First-principles data

According to r²SCAN, wurtzite GaN with Nd on 8.33% of the cation sites (stress-free, one quasi-random Ga44Nd4N48 cell, uniform polarization reversal through the layered hexagonal structure) (remark: not checked against measurements) has a polarisation switching barrier of 435.9 meV per formula unit, an energy of the switched state relative to the initial state, with the dopant sites unchanged of 0.9 meV per formula unit and a c-axis spontaneous polarization, half the polarization change on switching of 126.1 μC cm⁻².
According to GGA-PBEsol, the band of the Si-H stretch of SiH2 bonded to two Si (4 modes per cell) at the reacting site before the step H* + H* → H2(g) (with one atom from each of two neighbouring top atoms that aren't dimerised (SiH-H and SiH-H); each site atom also has an outer H) on H-terminated Si(001)-(2×1) (2.4 nm² surface cell) (remark: not checked against measurements) has an integrated IR absorption intensity per cell, polarised along the surface normal of 21 km/mol.
According to HSE, an O self-interstitial (O_i) in InGaZnO4 in No. 10 (ordered-cation model, N↑ − N↓ equivalent to 1 μB at q = -1 and 0 μB at q = -2) (remark: one charge is never the lowest (negative U); such values missed their lab check) has a Franck–Condon relaxation energy in charge state -1 after a vertical transition from charge state -2 of 1.25 eV, a Huang–Rhys factor in charge state -1, starting from the geometry of charge state -2 of 43, an effective phonon energy ħΩ in charge state -1, along the -1/-2 configuration coordinate of 25 meV, a Franck–Condon relaxation energy in charge state -2 after a vertical transition from charge state -1 of 1.78 eV, a Huang–Rhys factor in charge state -2, starting from the geometry of charge state -1 of 57 and an effective phonon energy ħΩ in charge state -2, along the -1/-2 configuration coordinate of 28 meV.
According to LAK ΔSCF on r2SCAN geometries, a Zn atom (neighbours O at 1.88, 1.88 and 1.94 Å; nearest metal Zn at 2.78 Å; 2.52 Å from the defect) at an O vacancy (charge +2; the missing O was bonded to 4 Zn; nearest metals Zn at 2.1 Å, Zn at 2.5 Å, Zn at 2.6 Å, Zn at 2.7 Å and Zn at 3.7 Å) in In-Zn-O in the amorphous phase (In:Zn at. ratio 1:5) (remark: not checked against measurements; a learned potential made the glass; includes a lasting rearrangement of the glass; without the cell's charged background, about 0.2 eV higher per unit of positive charge) has a Zn 2p chemical shift in binding energy, referenced to the average of all Zn sites in the defect-free film of 0.89 eV.
According to optB88-vdW//rev-vdW-DF2, the CH3C(C)C(C)CH* + O* → CH2C(C)C(C)CH* + OH* step on the (10-11) surface of Ru (remark: the same calculation in rev-vdW-DF2 missed its lab check; the barrier may be too low, as DFT didn't follow the whole path) has a ΔE‡ from the separately adsorbed reactants of 1.29 eV.
According to rev-vdW-DF2, HCO on the silicon-terminated IrSi(011) surface, Miller index referred to axes b < a < c has a smallest bond length between C of the adsorbate and Ir of the surface of 1.95 Å, a smallest bond length between C of the adsorbate and Si of the surface of 2.37 Å, a smallest bond length between O of the adsorbate and Si of the surface of 1.81 Å, a C-H bond length of the adsorbed species of 1.10 Å and a C-O bond length of the adsorbed species of 1.30 Å.
At the r²SCAN level, polar orthorhombic HfO2 (space group Pca2_1) with 6.25% of the cations replaced by Sc and 6.25% by Ta (at zero stress, one Hf28Sc2Ta2O64 SQS realization, spatially uniform switching, roles of polar and spacer layers exchanged) (remark: not checked against measurements) shows a polarisation switching barrier of 56.7 meV per formula unit, an energy of the switched state relative to the initial state, with the dopant sites unchanged of 1.1 meV per formula unit and a c-axis spontaneous polarization, half the polarization change on switching of 52.3 μC cm⁻².
At the B3LYP-D4/C-PCM level, the second intermediate in the aqueous cleavage of the Al-O bond of Al(OH)2(H2O)-OSi(OH)3 (a cluster model of a silicate of Al) by two HF (3 further explicit waters, etchant at 1 mol/L, its parts already together, a path on which the metal first binds the new group; at this point: with the bond whole and a new group other than water on the metal) shows an Al–O_LG distance (LG: leaving group) of 1.819 Å.
According to optB88-vdW//r2SCAN+rVV10, (cyclopentadienyl)tris(dimethylamido)hafnium adsorbed on a full inhibitor layer of acetylacetone (enol) (bound by Hacac → C5H7O2* + ½ H2; 2.7 per nm²) on clean W(110) (surface cell area 1.48 nm²) (remark: not checked against measurements) has a non-dissociative adsorption energy (negative if bound) of -0.97 eV.
At the HSE06 on r2SCAN geometries level, the Lomer edge dislocation in InAs in F-43m (Burgers vector 1/2⟨110⟩, line along ⟨110⟩, glide plane (001), core structure: 5/7 ring, dipole array with cores 21 Å apart) (remark: not checked against measurements; the cell has little or no gap, so it may not be converged; an electronic state is unsure; the crystal between the cell's cores is strongly sheared) shows a dislocation line energy (core + elastic), average of the As and In cores of 0.857 eV/Å.
At the ωB97X-D3(BJ) level, gaseous Se(SH)2 (name: bis(sulfanyl)selenium) shows a Hirshfeld partial charge on selenium of 0.04 e and a Hirshfeld charge on each SH ligand of -0.02 e.
At the r²SCAN level, an O atom (bonded to 1 Ga and 3 Zn; 3.07 Å from the defect) at an O vacancy (charge +2; the missing O was bonded to 4 Zn; nearest metals Zn at 2.2 Å, Zn at 2.3 Å, Zn at 2.5 Å, Zn at 2.6 Å and Zn at 2.7 Å) in amorphous In-Ga-Zn oxide (In:Ga:Zn = 1:3:6) (remark: such values missed their lab check; a learned potential made the glass) shows a ¹⁷O quadrupole coupling constant (C_Q) of 3.37 MHz and a quadrupolar asymmetry parameter ηQ of 0.30.
According to PBE0-D3(BJ)//ωB97X-D3(BJ), gaseous IrH2F⁺ (doublet, cation of: fluorodihydridoiridium) has a change in electronic energy from doublet to quartet of 0.49 eV.
According to HSE, O_i migration in GaN (path: the lowest for long-range travel within one plane, charge 0) (remark: not checked against measurements) has a diffusion barrier of 2.17 eV.
According to HSE, an O atom (bonded to 1 H at 0.97 Å, 1 Zn at 1.98 Å and 1 Hf at 2.24 Å; bonded to the added H; 1.2 Å into the amorphous InGaZn4O7 from the interface) at an O vacancy with added NH (charge +4; 0.4 Å into the amorphous InGaZn4O7 from the interface) in a stack of amorphous InGaZn4O7 capped with amorphous HfO2 (remark: one small model of the interface; includes a wider rearrangement of the stack; atoms move off their sites; the passivant doesn't stay bonded at the defect) has an O IAO charge (ground state) of -0.95 e.
At the scalar-relativistic LDA level, an isolated neutral F–F atom pair (lowest-energy electronic solution found, vs. two non-interacting atoms) (remark: not checked against measurements) shows an interaction energy at a separation of 1.3 Å of -3.224 eV.
According to scalar-relativistic MP2, an isolated pair of neutral Mg and Se atoms (lowest electronic state found, spin-unrestricted) (remark: unlike r2SCAN's) has a net number of unpaired electrons at 0.3 Å of 0.00.
At the HSE06-D3(BJ)//r2SCAN+rVV10 level, the reaction O-H* + AlMe3 → O-AlMe2* + CH4 (first ligand exchange) on hydroxylated anatase TiO2(001) with 4.7 terminal OH/nm² (1.28 nm² supercell) (remark: not checked against measurements) shows a ΔE_ads before reaction (negative if bound) of -1.48 eV and an overall reaction energy at the best site found, separated reactants to separated products of -2.97 eV.
At the rev-vdW-DF2 level, the reaction CH2NC(CH3)NCH* → CHNC(CH3)NCH* + H* on Al/Co-terminated CoAl(110) (remark: this method missed its lab check) shows an intrinsic activation energy of the surface step, from the adsorbed reactant of 0.28 eV.
According to r2SCAN on r2SCAN+rVV10 geometries, a Zr atom (bonded to 4 O) of gaseous tetrakis(tert-butoxo)zirconium (Zr(OtBu)4) (isolated-molecule calculation) has a net Bader charge of the zirconium atom in the ground state of 2.60 e and a net Bader charge of the core-ionized zirconium atom, core-hole charge included of 2.64 e.
According to DD-r2SCAN, a Cr atom occupying a Hf lattice site (Cr_Hf) in monoclinic HfO2 (spin magnetic moments of 2 and 1 μB in charge states +2 and +1, respectively) (remark: the same atoms are lower as another defect; the host also self-traps holes; from an extrapolated curve; such barriers missed their lab check, and real ones can be far lower) has a classical barrier for hole capture at charge state +1 (configuration-coordinate diagram) of 0.03 eV and a non-radiative hole-capture barrier by Marcus theory, starting from charge state +1 of 0.02 eV.
According to RPBE-D3//r2SCAN+rVV10, Al(iPr)3 adsorbed on hydroxylated α-Al2O3(0001), with 15.3 bridging OH per nm² (0.73 intact molecules per nm²) (remark: not checked against measurements) has an adsorption energy, negative when adsorption is favourable of -1.50 eV.
At the r²SCAN level, an O atom (bonded to 3 In; 1.42 Å from the defect) at interstitial H (charge +1; as a hydroxyl; nearest metals In at 2.5 Å, In at 2.6 Å, In at 2.7 Å, In at 2.7 Å and In at 2.7 Å) in a-In2O3 (remark: not checked against measurements; a learned potential made the glass; without the cell's charged background, about 0.2 eV higher per unit of positive charge; with the core hole its sign may differ) shows an initial-state O 1s binding energy relative to the average for oxygen in the defect-free film of 0.04 eV and an initial-state contribution to the O 1s binding energy shift, referenced to the same atom with no defect present of 0.19 eV.
According to ωB97M-V/SMD//B3LYP-D4 with 12 explicit outer waters, the [VCl(H2O)5]²⁺ complex in water (triplet state, octahedral geometry) has a summed IAO partial charge of the outer waters of 0.78 e.
According to a mean-field microkinetic model on r2SCAN+rVV10//rev-vdW-DF2 (worse than guessing on published processes), thermal ALD of Ni2Si on Ni-terminated δ-Ni2Si(100) (axes b < a < c) from Ni(iPr-dad)2, then Si2Cl6, then H2 (doses: 10 Pa for 2 s then 100 Pa for 10 s then 100 Pa for 10 s, with 5 s purges, iPr-dad: 1,4-diisopropyl-1,4-diazabutadiene) (remark: this model missed its lab check; growth from the precursor alone may be false; the model has no sink for the precursor's carbon, so any that stays limits growth; some by-products' volatility is assumed; self-limited growth, with solid Si3N4 favoured) has a net number of Ni atoms deposited per unit area per cycle at 200 °C of 0.23 atoms/nm² and a net number of Si atoms deposited per unit area per cycle at 200 °C of 0.12 atoms/nm².
At the PBEsol on HSE06 geometries level, a phosphorus–gallium divacancy (V_P–V_Ga) in GaP (charge -1, spin 1/2, about Cs symmetry, nucleus: Ga with 4 P at 2.36 to 2.38 Å, 3.75 Å from the atom with the most spin, mean of 2 alike) (remark: this charge is never the stable one) shows an atomic spin population (Voronoi partitioning) of 0.011 electrons.
At the r2SCAN-D4/SMD//B3LYP-D4 level, the aqueous cleavage of the Sb-O bond of Sb(OH)2-OSb(OH)2 (a cluster model of the native oxide of a III-V compound of Sb) by HF2⁻ (explicit solvation by 3 further H2O, 1 mol dm⁻³ etchant, by an associative mechanism) (remark: this method missed its lab check; the change with temperature is unreliable) shows a log10 k (Eyring, per bond, k in s⁻¹, 80 °C, 1 M etchant) of 7.7.
At the rev-vdW-DF2 level, Ni(acac)2 adsorbed on Al/Ni-terminated NiAl(110) precovered with 1.2 acac per nm² (1.64 nm² cell, acac: acetylacetonate) (remark: this method missed its lab check on clean surfaces) shows a surface binding energy of the adsorbate, Eb (negative if bound) of -1.72 eV and a ΔE_ads relative to the clean surface (positive = weaker adsorption) of 0.05 eV.
At the HSE06 (partly with r2SCAN force constants) + T-matrix and Boltzmann transport level, interstitial O in β-Si3N4 in P63/m (charge -2, no free-carrier scattering, 1e20 defects/cm³) (remark: the same calculation in r2SCAN missed its lab check on dopants that give free carriers; the defect's scattering is probably a little low; this method makes the pure crystal's conductivity far too high) shows an average phonon-defect relaxation rate 1/τ at 2 THz, force-constant change only of 0.32 ns⁻¹, an average phonon-defect relaxation rate 1/τ at 3 THz, force-constant change only of 4.8 ns⁻¹, an average phonon-defect relaxation rate 1/τ at 4 THz, force-constant change only of 5.7 ns⁻¹, an average phonon-defect relaxation rate 1/τ at 6 THz, force-constant change only of 48 ns⁻¹, an average phonon-defect relaxation rate 1/τ at 8 THz, force-constant change only of 110 ns⁻¹ and an average phonon-defect relaxation rate 1/τ at 12 THz, force-constant change only of 130 ns⁻¹.
According to ωB97M-V//ωB97X-D3(BJ), gaseous OsF5⁺ (cation of: osmium pentafluoride) has a 2S+1 (ground state) of 3.
At the r2SCAN + a Boltzmann size-effect model level, CaAg in No. 63 (monocrystalline with (011) top facet, current flow along [100], zero surface specularity) (remark: not checked against measurements; its bulk resistivity comes from a calculation that missed its lab check) shows a 295 K resistivity of a square nanowire, 5 nm × 5 nm cross-section of 38.0 μΩ·cm, a 295 K resistivity of a square nanowire, 10 nm × 10 nm cross-section of 26.7 μΩ·cm and a 295 K resistivity of a square nanowire, 20 nm × 20 nm cross-section of 20.8 μΩ·cm.
At the B3LYP-D4/C-PCM level, the aqueous Si(OSiH3)(OH)2-OSiH3 + HF reaction (Si–O cleavage, SiO2 cluster model) (1 further explicit water, etchant at 1 mol/L, associative path) (remark: this method missed its lab check) shows a ΔG at 25 °C from the lower to the upper of the two points defining the ωB97M-V barrier of 93.5 kJ/mol.